Relaxed structures from a DFT study of Cr at the Σ19 (116)[1-10] symmetric tilt grain boundary in bcc Mo

They can include metastable forms and reference structures, such as a clean host or a free molecule. Learned potentials proposed many of the starting structures, and made any amorphous part.

A periodic cell (CrMo107), relaxed in r2SCAN with the first 14 atoms held:
108
Lattice="4.4559 6.867 0 -4.4559 6.867 0 0 0 28.1963" pbc="T T T"
Mo 1.114 2.808 0.49
Mo -1.114 4.983 0.503
Mo 1.114 9.675 0.49
Mo -1.114 11.85 0.503
Mo -3.342 7.111 1.03
Mo 1.114 7.111 1.03
Mo -1.114 2.448 1.872
Mo -1.114 9.315 1.872
Mo -1.114 6.894 26.593
Mo 3.342 6.894 26.593
Mo 1.114 4.845 27.133
Mo 1.114 11.712 27.133
Mo -1.114 2.544 27.307
Mo -1.114 9.411 27.307
Mo 1.114 4.706 2.209
Mo 1.114 11.573 2.209
Mo -1.114 6.814 2.65
Mo 3.342 6.814 2.651
Mo 1.114 2.095 3.33
Mo 1.114 8.962 3.33
Mo -1.114 4.308 3.747
Mo -1.114 11.175 3.747
Mo -3.343 6.465 4.241
Mo 1.114 6.465 4.241
Mo -1.114 1.759 4.821
Mo -1.113 8.626 4.821
Mo 1.115 3.945 5.298
Mo 1.114 10.812 5.298
Mo -1.113 6.118 5.785
Mo 3.342 6.118 5.784
Mo -3.342 8.276 6.334
Mo 1.114 8.276 6.334
Mo -1.114 3.586 6.836
Mo -1.114 10.453 6.837
Mo -3.342 5.76 7.336
Mo 1.113 5.76 7.336
Mo -1.114 7.917 7.883
Mo 3.342 7.917 7.883
Mo 1.113 3.229 8.375
Mo 1.115 10.096 8.375
Mo -1.114 5.402 8.876
Mo 3.342 5.401 8.878
Mo -3.34 7.571 9.406
Mo 1.114 7.571 9.406
Mo -1.113 2.875 9.922
Mo -1.113 9.735 9.927
Mo 1.114 5.072 10.378
Mo 1.114 11.938 10.378
Mo -1.113 7.221 10.975
Mo 3.343 7.22 10.971
Mo 1.121 2.498 11.456
Mo 1.109 9.365 11.457
Mo -1.114 4.741 11.882
Mo -1.113 11.604 11.9
Mo -3.342 6.885 12.53
Mo 1.114 6.885 12.531
Mo -1.114 2.062 13.017
Mo -1.114 8.955 13.066
Mo 1.181 4.381 13.278
Mo 1.048 11.248 13.279
Mo 1.111 1.885 14.61
Mo -1.113 4.028 14.588
Mo 1.119 8.752 14.61
Cr -1.113 10.836 14.621
Mo 3.342 6.468 14.964
Mo -1.115 6.605 15.078
Mo 1.15 4.378 15.954
Mo 1.078 11.245 15.953
Mo -1.114 2.124 16.27
Mo -1.114 9.027 16.258
Mo -3.343 6.894 16.692
Mo 1.114 6.894 16.692
Mo -1.114 4.758 17.394
Mo -1.114 11.617 17.368
Mo 1.113 2.538 17.816
Mo 1.114 9.405 17.816
Mo -1.114 7.256 18.294
Mo 3.341 7.251 18.282
Mo 1.115 5.103 18.878
Mo 1.114 11.97 18.878
Mo -1.113 2.918 19.354
Mo -1.114 9.782 19.354
Mo -3.343 7.614 19.838
Mo 1.116 7.614 19.838
Mo -1.114 5.463 20.388
Mo 3.342 5.46 20.384
Mo 1.113 3.291 20.896
Mo 1.115 10.158 20.896
Mo -1.114 7.984 21.385
Mo 3.342 7.982 21.383
Mo -3.341 5.833 21.939
Mo 1.114 5.832 21.939
Mo -1.114 3.657 22.429
Mo -1.114 10.525 22.429
Mo -3.342 8.353 22.925
Mo 1.114 8.353 22.925
Mo -1.113 6.188 23.459
Mo 3.343 6.189 23.459
Mo 1.115 4.029 23.984
Mo 1.114 10.896 23.984
Mo -1.114 1.826 24.417
Mo -1.114 8.693 24.417
Mo -3.342 6.554 25.035
Mo 1.115 6.554 25.036
Mo -1.113 4.42 25.514
Mo -1.113 11.287 25.514
Mo 1.114 2.178 25.922
Mo 1.114 9.045 25.922

A periodic cell (CrMo107), relaxed in r2SCAN with the first 14 atoms held:
108
Lattice="4.4559 6.867 0 -4.4559 6.867 0 0 0 28.1963" pbc="T T T"
Mo 1.114 2.808 0.49
Mo -1.114 4.983 0.503
Mo 1.114 9.675 0.49
Mo -1.114 11.85 0.503
Mo -3.342 7.111 1.03
Mo 1.114 7.111 1.03
Mo -1.114 2.448 1.872
Mo -1.114 9.315 1.872
Mo -1.114 6.894 26.593
Mo 3.342 6.894 26.593
Mo 1.114 4.845 27.133
Mo 1.114 11.712 27.133
Mo -1.114 2.544 27.307
Mo -1.114 9.411 27.307
Mo 1.114 4.684 2.209
Mo 1.114 11.551 2.209
Mo -1.114 6.786 2.646
Mo 3.341 6.786 2.646
Mo 1.114 2.046 3.322
Mo 1.114 8.913 3.322
Mo -1.114 4.258 3.746
Mo -1.114 11.125 3.746
Mo -3.342 6.403 4.24
Mo 1.114 6.404 4.24
Mo -1.113 8.548 4.812
Mo 3.343 8.548 4.812
Mo 1.115 3.86 5.291
Mo 1.115 10.727 5.292
Mo -1.113 6.026 5.776
Mo 3.342 6.026 5.776
Mo -3.341 8.17 6.328
Mo 1.115 8.167 6.331
Mo -1.114 3.471 6.825
Mo -1.112 10.337 6.825
Mo -3.341 5.64 7.324
Mo 1.115 5.636 7.328
Mo -1.111 7.779 7.878
Mo 3.342 7.779 7.878
Mo 1.115 3.078 8.361
Mo 1.115 9.947 8.362
Mo -1.112 5.257 8.844
Mo 3.342 5.257 8.844
Mo -3.34 7.403 9.403
Mo 1.116 7.397 9.419
Mo -1.114 2.682 9.9
Mo -1.111 9.549 9.9
Mo 1.115 11.767 10.327
Mo 1.116 4.888 10.353
Mo -1.108 7.016 11.009
Mo 3.34 7.016 11.008
Mo 1.115 2.279 11.447
Mo 1.115 9.115 11.441
Mo -1.079 4.497 11.78
Mo -1.146 11.364 11.78
Mo -3.34 6.692 12.581
Mo 1.115 6.562 12.699
Mo -1.119 1.94 13.086
Cr 1.114 4.039 13.098
Mo -1.107 8.807 13.087
Mo 1.114 10.988 13.145
Mo -1.045 4.299 14.465
Mo -1.181 11.167 14.465
Mo 1.115 2.035 14.618
Mo 1.115 8.89 14.664
Mo -1.12 6.812 15.171
Mo 3.349 6.812 15.17
Mo 1.115 4.638 15.837
Mo 1.115 11.499 15.868
Mo -1.106 2.389 16.261
Mo -1.121 9.256 16.261
Mo -3.341 7.115 16.728
Mo 1.115 7.119 16.726
Mo -1.112 4.959 17.353
Mo -1.114 11.826 17.354
Mo 1.114 2.746 17.791
Mo 1.114 9.618 17.798
Mo -1.114 7.446 18.307
Mo 3.342 7.446 18.307
Mo 1.114 5.269 18.847
Mo -3.342 5.269 18.854
Mo -1.114 3.086 19.346
Mo -1.113 9.954 19.346
Mo -3.341 7.771 19.837
Mo 1.115 7.771 19.836
Mo -1.113 5.605 20.382
Mo 3.342 5.605 20.382
Mo 1.115 3.425 20.885
Mo 1.115 10.293 20.887
Mo -1.114 8.112 21.386
Mo 3.342 8.112 21.386
Mo -3.342 5.947 21.932
Mo 1.114 5.948 21.932
Mo -1.113 3.765 22.424
Mo -1.114 10.632 22.424
Mo -3.341 8.45 22.918
Mo 1.115 8.451 22.919
Mo -1.113 6.272 23.461
Mo 3.343 6.272 23.461
Mo 1.115 4.102 23.979
Mo 1.115 10.969 23.979
Mo -1.113 1.892 24.414
Mo -1.113 8.76 24.414
Mo -3.342 6.601 25.038
Mo 1.114 6.601 25.037
Mo -1.113 4.459 25.515
Mo -1.113 11.326 25.515
Mo 1.114 2.216 25.916
Mo 1.114 9.083 25.916

A periodic cell (CrMo107), relaxed in r2SCAN with the first 14 atoms held:
108
Lattice="4.4559 6.867 0 -4.4559 6.867 0 0 0 28.1963" pbc="T T T"
Mo 1.114 2.808 0.49
Mo -1.114 4.983 0.503
Mo 1.114 9.675 0.49
Mo -1.114 11.85 0.503
Mo -3.342 7.111 1.03
Mo 1.114 7.111 1.03
Mo -1.114 2.448 1.872
Mo -1.114 9.315 1.872
Mo -1.114 6.894 26.593
Mo 3.342 6.894 26.593
Mo 1.114 4.845 27.133
Mo 1.114 11.712 27.133
Mo -1.114 2.544 27.307
Mo -1.114 9.411 27.307
Mo 1.114 4.706 2.207
Mo 1.114 11.572 2.207
Mo -1.114 6.813 2.648
Mo 3.342 6.813 2.648
Mo 1.114 2.094 3.328
Mo 1.114 8.961 3.327
Mo -1.114 4.307 3.745
Mo -1.114 11.174 3.745
Mo -3.343 6.463 4.238
Mo 1.113 6.463 4.238
Mo -1.114 1.757 4.818
Mo -1.114 8.624 4.818
Mo 1.114 3.943 5.294
Mo 1.114 10.81 5.293
Mo -1.114 6.116 5.78
Mo 3.342 6.116 5.78
Mo -3.342 8.273 6.329
Mo 1.114 8.274 6.328
Mo -1.114 3.583 6.832
Mo -1.115 10.45 6.832
Mo -3.342 5.757 7.328
Mo 1.113 5.757 7.33
Mo -1.114 7.913 7.877
Mo 3.342 7.913 7.877
Mo 1.114 3.225 8.369
Mo 1.114 10.091 8.368
Mo -1.114 5.397 8.867
Mo 3.341 5.397 8.867
Mo -3.342 7.568 9.399
Mo 1.114 7.568 9.396
Mo -1.112 2.868 9.92
Mo -1.116 9.734 9.92
Mo 1.114 5.067 10.371
Mo 1.114 11.935 10.36
Mo -1.116 7.215 10.965
Mo 3.344 7.215 10.965
Mo 1.114 9.36 11.448
Mo 1.115 2.494 11.458
Mo -1.108 4.731 11.875
Mo -1.12 11.598 11.875
Mo -3.342 6.878 12.517
Mo 1.114 6.888 12.517
Mo -1.111 2.057 13.037
Mo -1.119 8.924 13.037
Mo 1.114 11.241 13.25
Mo 1.114 4.399 13.3
Mo 1.114 1.889 14.623
Mo -1.078 4.029 14.628
Mo 1.114 8.748 14.603
Mo -1.15 10.896 14.628
Mo -1.101 6.589 15.086
Mo 3.327 6.588 15.086
Cr 1.113 4.349 16.017
Mo 1.113 11.251 15.977
Mo -1.11 2.128 16.296
Mo -1.118 8.995 16.297
Mo -3.343 6.893 16.723
Mo 1.113 6.851 16.684
Mo -1.087 4.751 17.393
Mo -1.142 11.618 17.394
Mo 1.113 2.562 17.803
Mo 1.113 9.405 17.825
Mo -1.112 7.251 18.3
Mo 3.338 7.251 18.3
Mo 1.114 5.098 18.876
Mo 1.114 11.97 18.894
Mo -1.112 2.915 19.361
Mo -1.116 9.782 19.361
Mo -3.342 7.614 19.847
Mo 1.114 7.611 19.844
Mo -1.115 5.459 20.392
Mo 3.343 5.459 20.392
Mo 1.114 3.289 20.899
Mo 1.114 10.156 20.901
Mo -1.115 7.982 21.391
Mo 3.342 7.982 21.391
Mo -3.342 5.833 21.945
Mo 1.114 5.832 21.942
Mo -1.114 3.658 22.434
Mo -1.114 10.525 22.434
Mo -3.342 8.353 22.929
Mo 1.114 8.352 22.927
Mo -1.113 6.188 23.462
Mo 3.342 6.188 23.462
Mo 1.115 4.029 23.986
Mo 1.114 10.895 23.986
Mo -1.114 1.826 24.42
Mo -1.114 8.693 24.42
Mo -3.341 6.554 25.038
Mo 1.115 6.554 25.038
Mo -1.113 4.42 25.517
Mo -1.113 11.287 25.517
Mo 1.114 2.178 25.923
Mo 1.114 9.045 25.923

A periodic cell (CrMo107, net moment 0.9 μB), relaxed in r2SCAN with the first 14 atoms held:
108
Lattice="4.4559 6.867 0 -4.4559 6.867 0 0 0 28.1963" pbc="T T T"
Mo 1.114 2.808 0.49
Mo -1.114 4.983 0.503
Mo 1.114 9.675 0.49
Mo -1.114 11.85 0.503
Mo -3.342 7.111 1.03
Mo 1.114 7.111 1.03
Mo -1.114 2.448 1.872
Mo -1.114 9.315 1.872
Mo -1.114 6.894 26.593
Mo 3.342 6.894 26.593
Mo 1.114 4.845 27.133
Mo 1.114 11.712 27.133
Mo -1.114 2.544 27.307
Mo -1.114 9.411 27.307
Mo 1.114 4.695 2.205
Mo 1.114 11.562 2.205
Mo -1.114 6.799 2.644
Mo 3.341 6.798 2.645
Mo 1.113 2.068 3.321
Mo 1.114 8.935 3.321
Mo -1.114 4.282 3.743
Mo -1.114 11.148 3.741
Mo -3.343 6.432 4.233
Mo 1.114 6.432 4.233
Mo -1.114 1.717 4.811
Mo -1.114 8.584 4.811
Mo 1.115 3.901 5.286
Mo 1.114 10.768 5.286
Mo -1.114 6.07 5.77
Mo 3.342 6.069 5.776
Mo -3.341 8.22 6.321
Mo 1.114 8.22 6.321
Mo -1.114 3.523 6.821
Mo -1.114 10.393 6.82
Mo -3.34 5.696 7.316
Mo 1.113 5.696 7.316
Mo -1.113 7.847 7.87
Mo 3.342 7.84 7.87
Mo 1.114 3.149 8.356
Mo 1.114 10.016 8.356
Mo -1.114 5.325 8.837
Mo 3.342 5.317 8.862
Mo -3.345 7.479 9.389
Mo 1.119 7.478 9.389
Mo -1.113 2.769 9.899
Mo -1.113 9.648 9.908
Mo 1.128 4.979 10.332
Mo 1.101 11.845 10.332
Mo -1.113 7.111 10.96
Mo 3.343 7.09 10.984
Mo 1.125 2.369 11.418
Mo 1.105 9.236 11.418
Mo -1.114 4.613 11.803
Cr -1.114 11.441 11.766
Mo -3.361 6.773 12.514
Mo 1.134 6.772 12.514
Mo -1.114 8.866 13.045
Mo -1.114 1.994 13.057
Mo 1.135 4.245 13.155
Mo 1.093 11.112 13.155
Mo -1.113 11.037 14.508
Mo 1.118 1.939 14.606
Mo -1.114 4.143 14.554
Mo 1.111 8.806 14.606
Mo -1.115 6.692 15.152
Mo 3.341 6.704 15.151
Mo 1.118 4.494 15.924
Mo 1.111 11.361 15.924
Mo -1.114 2.246 16.285
Mo -1.114 9.118 16.271
Mo -3.339 6.997 16.731
Mo 1.111 6.997 16.731
Mo -1.114 4.85 17.399
Mo -1.114 11.717 17.385
Mo 1.116 2.637 17.814
Mo 1.111 9.504 17.814
Mo -1.115 7.345 18.316
Mo 3.341 7.345 18.318
Mo -3.342 5.18 18.883
Mo 1.114 5.18 18.883
Mo -1.114 2.995 19.364
Mo -1.114 9.863 19.362
Mo -3.341 7.687 19.85
Mo 1.114 7.687 19.85
Mo -1.114 5.529 20.4
Mo 3.342 5.529 20.397
Mo 1.114 3.353 20.901
Mo 1.114 10.22 20.901
Mo -1.114 8.044 21.397
Mo 3.342 8.044 21.398
Mo -3.342 5.887 21.946
Mo 1.114 5.887 21.946
Mo -1.114 3.709 22.436
Mo -1.114 10.576 22.435
Mo -3.341 8.399 22.93
Mo 1.114 8.399 22.93
Mo -1.113 6.228 23.468
Mo 3.343 6.228 23.467
Mo 1.115 4.064 23.987
Mo 1.115 10.931 23.987
Mo -1.113 1.857 24.421
Mo -1.113 8.724 24.421
Mo -3.341 6.577 25.041
Mo 1.115 6.577 25.041
Mo -1.113 4.44 25.519
Mo -1.113 11.307 25.519
Mo 1.114 2.197 25.923
Mo 1.114 9.064 25.923

A periodic cell (CrMo107, net moment 0.9 μB), relaxed in r2SCAN with the first 14 atoms held:
108
Lattice="4.4559 6.867 0 -4.4559 6.867 0 0 0 28.1963" pbc="T T T"
Mo 1.114 2.808 0.49
Mo -1.114 4.983 0.503
Mo 1.114 9.675 0.49
Mo -1.114 11.85 0.503
Mo -3.342 7.111 1.03
Mo 1.114 7.111 1.03
Mo -1.114 2.448 1.872
Mo -1.114 9.315 1.872
Mo -1.114 6.894 26.593
Mo 3.342 6.894 26.593
Mo 1.114 4.845 27.133
Mo 1.114 11.712 27.133
Mo -1.114 2.544 27.307
Mo -1.114 9.411 27.307
Mo 1.114 4.703 2.204
Mo 1.114 11.57 2.204
Mo -1.114 6.809 2.644
Mo 3.341 6.809 2.645
Mo 1.114 2.086 3.323
Mo 1.114 8.953 3.323
Mo -1.114 4.3 3.741
Mo -1.114 11.167 3.742
Mo -3.342 6.455 4.233
Mo 1.113 6.455 4.233
Mo -1.114 1.746 4.812
Mo -1.114 8.613 4.812
Mo 1.115 3.931 5.287
Mo 1.114 10.798 5.287
Mo -1.114 6.103 5.773
Mo 3.342 6.103 5.773
Mo -3.342 8.259 6.321
Mo 1.114 8.259 6.321
Mo -1.114 3.566 6.824
Mo -1.114 10.433 6.825
Mo -3.342 5.74 7.319
Mo 1.114 5.74 7.319
Mo -1.114 7.894 7.869
Mo 3.342 7.893 7.869
Mo 1.114 3.203 8.359
Mo 1.114 10.07 8.359
Mo -1.114 5.377 8.853
Mo 3.342 5.376 8.855
Mo -3.341 7.544 9.387
Mo 1.115 7.544 9.387
Mo -1.113 2.84 9.908
Mo -1.113 9.707 9.91
Mo 1.114 5.043 10.345
Mo 1.114 11.91 10.345
Mo -1.113 7.188 10.961
Mo 3.343 7.186 10.961
Mo 1.116 2.457 11.44
Mo 1.114 9.324 11.44
Mo -1.114 4.699 11.844
Mo -1.114 11.562 11.855
Mo -3.342 6.854 12.508
Mo 1.114 6.854 12.508
Mo -1.114 2.038 13.042
Mo -1.114 8.907 13.049
Mo 1.118 4.341 13.234
Mo 1.11 11.208 13.234
Mo 1.117 1.885 14.609
Mo -1.113 4.058 14.598
Mo 1.113 8.752 14.609
Mo -1.114 10.94 14.639
Mo -1.114 6.614 15.134
Mo 3.342 6.627 15.128
Mo 1.133 4.421 15.991
Mo 1.094 11.287 15.991
Mo -1.114 2.164 16.306
Mo -1.114 9.024 16.311
Mo -3.36 6.912 16.744
Mo 1.131 6.912 16.744
Mo -1.114 4.779 17.415
Cr -1.114 11.64 17.441
Mo 1.125 2.572 17.835
Mo 1.102 9.439 17.836
Mo -1.114 7.275 18.326
Mo 3.341 7.261 18.312
Mo 1.121 5.119 18.898
Mo 1.108 11.985 18.898
Mo -1.113 2.933 19.373
Mo -1.114 9.812 19.366
Mo -3.343 7.629 19.856
Mo 1.115 7.629 19.856
Mo -1.114 5.478 20.406
Mo 3.342 5.471 20.381
Mo 1.115 3.306 20.905
Mo 1.113 10.173 20.905
Mo -1.114 8 21.397
Mo 3.342 7.997 21.399
Mo -3.342 5.847 21.951
Mo 1.114 5.847 21.951
Mo -1.114 3.67 22.439
Mo -1.114 10.538 22.44
Mo -3.342 8.364 22.933
Mo 1.115 8.364 22.933
Mo -1.113 6.199 23.469
Mo 3.343 6.197 23.463
Mo 1.115 4.037 23.99
Mo 1.114 10.905 23.99
Mo -1.114 1.833 24.423
Mo -1.114 8.7 24.422
Mo -3.341 6.56 25.042
Mo 1.115 6.559 25.042
Mo -1.113 4.426 25.519
Mo -1.113 11.292 25.52
Mo 1.114 2.183 25.925
Mo 1.114 9.05 25.925

A periodic cell (CrMo107, net moment 0.8 μB), relaxed in r2SCAN with the first 14 atoms held:
108
Lattice="4.4559 6.867 0 -4.4559 6.867 0 0 0 28.1963" pbc="T T T"
Mo 1.114 2.808 0.49
Mo -1.114 4.983 0.503
Mo 1.114 9.675 0.49
Mo -1.114 11.85 0.503
Mo -3.342 7.111 1.03
Mo 1.114 7.111 1.03
Mo -1.114 2.448 1.872
Mo -1.114 9.315 1.872
Mo -1.114 6.894 26.593
Mo 3.342 6.894 26.593
Mo 1.114 4.845 27.133
Mo 1.114 11.712 27.133
Mo -1.114 2.544 27.307
Mo -1.114 9.411 27.307
Mo 1.114 4.699 2.203
Mo 1.114 11.566 2.204
Mo -1.114 6.804 2.643
Mo 3.341 6.804 2.642
Mo 1.114 2.078 3.322
Mo 1.114 8.944 3.321
Mo -1.114 4.292 3.741
Mo -1.114 11.158 3.741
Mo -3.342 6.445 4.232
Mo 1.114 6.444 4.237
Mo -1.114 1.733 4.81
Mo -1.113 8.6 4.81
Mo 1.115 3.917 5.285
Mo 1.115 10.784 5.284
Mo -1.113 6.088 5.769
Mo 3.342 6.088 5.769
Mo -3.342 8.241 6.319
Mo 1.114 8.239 6.318
Mo -1.112 3.547 6.821
Mo -1.115 10.414 6.821
Mo -3.342 5.719 7.311
Mo 1.114 5.714 7.333
Mo -1.113 7.868 7.864
Mo 3.342 7.868 7.864
Mo 1.114 10.044 8.349
Mo 1.115 3.188 8.36
Mo -1.103 5.349 8.845
Mo 3.332 5.349 8.845
Mo -3.341 7.513 9.375
Mo 1.115 7.501 9.384
Mo -1.101 2.817 9.894
Mo -1.125 9.684 9.894
Cr 1.115 5.015 10.298
Mo 1.115 11.882 10.323
Mo -1.096 7.142 10.94
Mo 3.326 7.141 10.941
Mo 1.115 2.416 11.408
Mo 1.115 9.285 11.415
Mo -1.095 4.666 11.799
Mo -1.132 11.533 11.799
Mo -3.341 6.816 12.494
Mo 1.115 6.827 12.487
Mo -1.112 2.011 13.037
Mo -1.116 8.878 13.037
Mo 1.115 4.306 13.145
Mo 1.114 11.164 13.188
Mo 1.115 1.903 14.592
Mo -1.106 4.092 14.56
Mo 1.115 8.775 14.595
Mo -1.121 10.959 14.56
Mo -1.116 6.65 15.133
Mo 3.343 6.651 15.133
Mo 1.114 4.446 15.939
Mo 1.114 11.311 15.95
Mo -1.113 2.196 16.285
Mo -1.114 9.063 16.285
Mo -3.342 6.952 16.729
Mo 1.114 6.953 16.729
Mo -1.113 4.809 17.402
Mo -1.115 11.676 17.402
Mo 1.114 2.596 17.82
Mo 1.114 9.462 17.823
Mo -1.114 7.306 18.318
Mo 3.341 7.306 18.318
Mo 1.114 5.146 18.89
Mo 1.114 12.013 18.892
Mo -1.113 2.962 19.368
Mo -1.113 9.829 19.368
Mo -3.341 7.656 19.854
Mo 1.115 7.656 19.854
Mo -1.114 5.5 20.402
Mo 3.342 5.5 20.402
Mo 1.114 3.326 20.904
Mo 1.114 10.193 20.905
Mo -1.114 8.018 21.4
Mo 3.342 8.018 21.4
Mo -3.342 5.864 21.949
Mo 1.114 5.864 21.949
Mo -1.113 3.687 22.439
Mo -1.114 10.554 22.439
Mo -3.341 8.379 22.933
Mo 1.114 8.379 22.933
Mo -1.113 6.211 23.469
Mo 3.343 6.211 23.469
Mo 1.115 4.049 23.989
Mo 1.115 10.916 23.989
Mo -1.113 1.844 24.423
Mo -1.113 8.711 24.423
Mo -3.341 6.567 25.042
Mo 1.115 6.567 25.042
Mo -1.113 4.432 25.52
Mo -1.113 11.299 25.52
Mo 1.114 2.189 25.925
Mo 1.114 9.056 25.925

A periodic cell (CrMo107, net moment 3.1 μB), relaxed in r2SCAN with the first 14 atoms held:
108
Lattice="4.4559 6.867 0 -4.4559 6.867 0 0 0 28.1963" pbc="T T T"
Mo 1.114 2.808 0.49
Mo -1.114 4.983 0.503
Mo 1.114 9.675 0.49
Mo -1.114 11.85 0.503
Mo -3.342 7.111 1.03
Mo 1.114 7.111 1.03
Mo -1.114 2.448 1.872
Mo -1.114 9.315 1.872
Mo -1.114 6.894 26.593
Mo 3.342 6.894 26.593
Mo 1.114 4.845 27.133
Mo 1.114 11.712 27.133
Mo -1.114 2.544 27.307
Mo -1.114 9.411 27.307
Mo 1.115 4.703 2.202
Mo 1.115 11.57 2.202
Mo -1.114 6.809 2.64
Mo 3.342 6.809 2.64
Mo 1.115 2.086 3.32
Mo 1.114 8.952 3.32
Mo -1.114 4.301 3.736
Mo -1.114 11.167 3.737
Mo -3.342 6.454 4.229
Mo 1.114 6.454 4.229
Mo -1.113 1.746 4.808
Mo -1.113 8.612 4.807
Mo 1.116 3.931 5.283
Mo 1.114 10.798 5.282
Mo -1.113 6.102 5.767
Mo 3.343 6.103 5.767
Mo -3.341 8.258 6.315
Mo 1.114 8.258 6.316
Mo -1.113 3.567 6.813
Mo -1.114 10.432 6.817
Mo -3.342 5.739 7.313
Mo 1.115 5.739 7.313
Mo -1.113 7.893 7.857
Mo 3.342 7.893 7.859
Mo 1.114 3.203 8.351
Mo 1.115 10.07 8.351
Mo -1.113 5.378 8.847
Mo 3.343 5.375 8.846
Mo -3.342 7.543 9.377
Mo 1.117 7.543 9.377
Mo -1.113 2.844 9.885
Mo -1.113 9.704 9.901
Mo 1.119 5.041 10.34
Mo 1.111 11.908 10.34
Mo -1.113 7.181 10.942
Mo 3.343 7.192 10.951
Mo 1.121 2.457 11.426
Mo 1.11 9.325 11.427
Mo -1.113 4.695 11.84
Mo -1.114 11.571 11.848
Mo -3.327 6.855 12.492
Mo 1.102 6.856 12.492
Mo -1.113 2.072 12.985
Mo -1.114 8.889 13.036
Mo 1.125 4.335 13.231
Mo 1.105 11.201 13.231
Mo 1.08 1.856 14.619
Mo -1.113 4.046 14.594
Mo 1.151 8.724 14.621
Mo -1.113 10.832 14.611
Cr 3.344 6.614 14.718
Mo -1.113 6.606 15.102
Mo 1.116 4.422 15.98
Mo 1.114 11.29 15.98
Mo -1.114 2.15 16.295
Mo -1.113 9.014 16.297
Mo -3.323 6.927 16.767
Mo 1.096 6.927 16.766
Mo -1.113 4.765 17.412
Mo -1.113 11.662 17.398
Mo 1.113 2.561 17.837
Mo 1.115 9.428 17.837
Mo -1.114 7.268 18.32
Mo 3.342 7.282 18.322
Mo 1.117 5.122 18.907
Mo 1.112 11.988 18.907
Mo -1.113 2.937 19.38
Mo -1.113 9.802 19.369
Mo -3.344 7.634 19.875
Mo 1.118 7.634 19.875
Mo -1.113 5.475 20.403
Mo 3.343 5.47 20.407
Mo 1.113 3.305 20.915
Mo 1.116 10.172 20.916
Mo -1.114 7.993 21.4
Mo 3.342 7.993 21.4
Mo -3.343 5.844 21.959
Mo 1.116 5.844 21.959
Mo -1.113 3.667 22.444
Mo -1.113 10.534 22.442
Mo -3.34 8.363 22.943
Mo 1.113 8.363 22.943
Mo -1.113 6.197 23.472
Mo 3.343 6.197 23.472
Mo 1.115 4.036 23.995
Mo 1.114 10.903 23.995
Mo -1.113 1.832 24.425
Mo -1.113 8.7 24.425
Mo -3.341 6.559 25.047
Mo 1.115 6.559 25.047
Mo -1.113 4.423 25.521
Mo -1.113 11.29 25.52
Mo 1.114 2.182 25.93
Mo 1.114 9.049 25.93

A slab (CrMo108, net moment 3.5 μB), relaxed in r2SCAN with the first 14 atoms held:
109
Lattice="4.4559 6.867 0 -4.4559 6.867 0 0 0 39.98" pbc="T T F"
Mo -1.113 6.954 18.646
Mo 3.343 6.954 18.646
Mo 1.115 4.88 19.193
Mo 1.115 11.747 19.193
Mo -1.113 2.616 19.312
Mo -1.113 9.483 19.312
Mo 1.115 2.745 20.704
Mo -1.113 4.949 20.741
Mo 1.115 9.612 20.704
Mo -1.113 11.816 20.741
Mo -3.341 7.062 21.288
Mo 1.115 7.062 21.288
Mo -1.113 2.389 22.086
Mo -1.113 9.256 22.086
Mo -1.113 4.173 6.502
Mo -1.113 11.04 6.501
Mo 1.115 1.927 7
Mo 1.115 8.794 7
Mo -1.113 6.519 7.424
Mo 3.343 6.519 7.424
Mo 1.115 4.428 7.796
Mo 1.115 11.295 7.796
Mo -1.113 2.309 8.276
Mo -1.113 9.177 8.276
Mo -3.341 6.997 8.816
Mo 1.115 6.997 8.816
Mo -1.113 4.838 9.397
Mo -1.113 11.705 9.398
Mo 1.115 2.67 9.898
Mo 1.115 9.537 9.898
Mo -1.113 7.357 10.407
Mo 3.343 7.357 10.407
Mo -3.341 5.185 10.885
Mo 1.115 5.185 10.885
Mo -1.113 3.007 11.396
Mo -1.113 9.874 11.396
Mo -3.341 7.706 11.908
Mo 1.115 7.706 11.908
Mo -1.113 5.545 12.44
Mo 3.343 5.545 12.441
Mo 1.115 3.384 12.954
Mo 1.115 10.251 12.954
Mo -1.113 8.073 13.436
Mo 3.343 8.073 13.436
Mo -3.341 5.915 13.975
Mo 1.115 5.915 13.975
Mo -1.113 3.741 14.47
Mo -1.113 10.608 14.47
Mo -3.341 8.429 14.96
Mo 1.115 8.429 14.96
Mo -1.113 6.263 15.511
Mo 3.343 6.263 15.511
Mo 1.115 4.11 16.023
Mo 1.115 10.977 16.023
Mo -1.113 1.899 16.448
Mo -1.113 8.766 16.448
Mo -3.341 6.626 17.088
Mo 1.115 6.626 17.088
Mo -1.113 4.5 17.547
Mo -1.113 11.367 17.547
Mo 1.115 2.258 17.934
Mo 1.115 9.125 17.934
Mo 1.115 4.636 22.433
Mo 1.115 11.503 22.433
Mo -1.113 6.746 22.875
Mo 3.343 6.747 22.877
Mo 1.115 2.019 23.544
Mo 1.115 8.886 23.544
Mo -1.113 4.235 23.963
Mo -1.113 11.103 23.96
Mo -3.341 6.386 24.461
Mo 1.115 6.386 24.461
Mo -1.113 8.545 25.03
Mo 3.343 8.545 25.034
Mo 1.115 3.864 25.515
Mo 1.115 10.731 25.515
Mo -1.113 6.034 26.001
Mo 3.343 6.035 26.004
Mo -3.341 8.192 26.547
Mo 1.115 8.192 26.547
Mo -1.113 3.506 27.035
Mo -1.113 10.372 27.026
Mo -3.343 5.665 27.539
Mo 1.117 5.665 27.539
Mo -1.113 7.825 28.069
Mo 3.343 7.828 28.081
Mo 1.115 3.129 28.586
Mo 1.115 9.996 28.585
Mo -1.113 5.301 29.096
Mo 3.343 5.302 29.099
Mo -3.341 7.479 29.588
Mo 1.116 7.479 29.588
Mo -1.113 2.791 30.104
Mo -1.113 9.654 30.074
Mo 1.112 4.952 30.581
Mo 1.118 11.819 30.581
Mo -1.113 7.116 31.147
Mo 3.343 7.122 31.166
Mo 1.115 2.421 31.701
Mo 1.115 9.288 31.701
Mo -1.113 4.578 32.193
Mo -1.113 11.39 32.169
Mo -3.336 6.681 32.607
Mo 1.11 6.681 32.607
Mo -1.113 2.048 33.033
Mo -1.113 8.827 32.976
Mo 1.119 4.342 33.49
Mo 1.111 11.209 33.491
Cr 3.343 6.365 34.094
